Simulation summary

ScZr2TiO (space group No. 123) by r²SCAN -> O-site V_zz -1.57 ×10²¹ V/m², O-site field-gradient asymmetry parameter 0.00, abs(C_Q) for O 0.970 MHz, position of the highest-frequency peak in the oxygen NQR spectrum 0.291 MHz
Ca8PdPt2 (space group Cm) by r²SCAN -> Pd-site V_zz -4.26 ×10²¹ V/m², Pd-site field-gradient asymmetry parameter 0.97, abs(C_Q) for Pd 68.0 MHz, position of the highest-frequency peak in the palladium NQR spectrum 18.1 MHz
FeCuZn (space group No. 57) by r²SCAN -> Zn-site V_zz -1.72 ×10²¹ V/m², Zn-site field-gradient asymmetry parameter 0.61, abs(C_Q) for Zn 5.07 MHz, position of the highest-frequency peak in the zinc NQR spectrum 1.43 MHz
YCuP2 (space group No. 129) by r²SCAN -> Y-site V_zz 1.18 ×10²¹ V/m², Y-site field-gradient asymmetry parameter 0.00, Cu-site V_zz 0.97 ×10²¹ V/m², Cu-site field-gradient asymmetry parameter 0.00, abs(C_Q) for Cu 5.15 MHz, position of the highest-frequency peak in the copper NQR spectrum 2.57 MHz
ScCuAu (space group No. 107) by r²SCAN -> Sc-site V_zz 0.00 ×10²¹ V/m², Cu-site V_zz -1.98 ×10²¹ V/m², Cu-site field-gradient asymmetry parameter 0.00, abs(C_Q) for Cu 10.5 MHz, position of the highest-frequency peak in the copper NQR spectrum 5.26 MHz
ScPt6Cu5 (space group No. 10) by r²SCAN -> Sc-site V_zz -1.95 ×10²¹ V/m², Sc-site field-gradient asymmetry parameter 0.01, abs(C_Q) for Sc 10.4 MHz, position of the highest-frequency peak in the scandium NQR spectrum 2.23 MHz
KHgRhCl6 (space group No. 163) by r2SCAN+rVV10 -> Cl-site V_zz 16.5 ×10²¹ V/m², Cl-site field-gradient asymmetry parameter 0.85, abs(C_Q) for Cl 32.7 MHz, position of the highest-frequency peak in the chlorine NQR spectrum 18.2 MHz
Zr2TiSn (space group No. 123) by r²SCAN -> Zr-site V_zz -6.77 ×10²¹ V/m², Zr-site field-gradient asymmetry parameter 0.49, abs(C_Q) for Zr 28.8 MHz, position of the highest-frequency peak in the zirconium NQR spectrum 8.29 MHz, Ti-site V_zz -2.61 ×10²¹ V/m², Ti-site field-gradient asymmetry parameter 0.00
Fe2Sn(PO4)3 (space group R-3c) by r2SCAN+U -> Fe-site V_zz 1.27 ×10²¹ V/m², Fe-site field-gradient asymmetry parameter 0.00, Sn-site V_zz -8.57 ×10²¹ V/m², Sn-site field-gradient asymmetry parameter 0.00, P-site V_zz 1.58 ×10²¹ V/m², P-site field-gradient asymmetry parameter 0.70
BaCdSbH (space group No. 129) by r2SCAN+rVV10 -> Sb-site V_zz 3.22 ×10²¹ V/m², Sb-site field-gradient asymmetry parameter 0.00, abs(C_Q) for Sb 42.3 MHz, position of the highest-frequency peak in the antimony NQR spectrum 12.7 MHz, H-site V_zz -0.08 ×10²¹ V/m², H-site field-gradient asymmetry parameter 0.00
La4SnSb2 (space group No. 122) by r2SCAN+rVV10 -> La-site V_zz -5.64 ×10²¹ V/m², La-site field-gradient asymmetry parameter 0.31, abs(C_Q) for La 28.1 MHz, position of the highest-frequency peak in the lanthanum NQR spectrum 5.96 MHz, Sn-site V_zz 3.56 ×10²¹ V/m², Sn-site field-gradient asymmetry parameter 0.00
MgCo4Sn6 (space group No. 121) by r²SCAN -> Mg-site V_zz 1.02 ×10²¹ V/m², Mg-site field-gradient asymmetry parameter 0.00, abs(C_Q) for Mg 4.92 MHz, position of the highest-frequency peak in the magnesium NQR spectrum 1.47 MHz, Co-site V_zz -2.49 ×10²¹ V/m², Co-site field-gradient asymmetry parameter 0.37
MgTi2V (space group No. 123) by r²SCAN -> Mg-site V_zz -0.41 ×10²¹ V/m², Mg-site field-gradient asymmetry parameter 0.00, abs(C_Q) for Mg 2.00 MHz, position of the highest-frequency peak in the magnesium NQR spectrum 0.599 MHz, Ti-site V_zz 0.89 ×10²¹ V/m², Ti-site field-gradient asymmetry parameter 0.00
tavorite-type LiAl(PO4)F by r²SCAN -> F-site V_zz 9.01 ×10²¹ V/m², F-site field-gradient asymmetry parameter 0.69
Cs2Cd2Te2S (space group No. 12) by r2SCAN+rVV10 -> Cs-site V_zz 6.30 ×10²¹ V/m², Cs-site field-gradient asymmetry parameter 0.27, abs(C_Q) for Cs 0.522 MHz, position of the highest-frequency peak in the cesium NQR spectrum 0.111 MHz, Cd-site V_zz -4.64 ×10²¹ V/m², Cd-site field-gradient asymmetry parameter 0.76
ScCoZn2 (space group No. 63) by r²SCAN -> Sc-site V_zz 2.82 ×10²¹ V/m², Sc-site field-gradient asymmetry parameter 0.38, abs(C_Q) for Sc 15.0 MHz, position of the highest-frequency peak in the scandium NQR spectrum 3.17 MHz, Co-site V_zz -3.41 ×10²¹ V/m², Co-site field-gradient asymmetry parameter 0.26